Computed values

Formula	Space group	Theory	Mass density [g/cm3]	⟨dNN⟩ [angstrom]	a [angstrom]	b lattice parameter [angstrom]	c-axis lattice parameter [angstrom]	Average distance d_avg from Nb to the 8 nearest atoms [angstrom]
Ti3Ta2NbW3Al3	Imm2	r2SCAN	10.40	2.766	4.523	13.57	6.403	2.771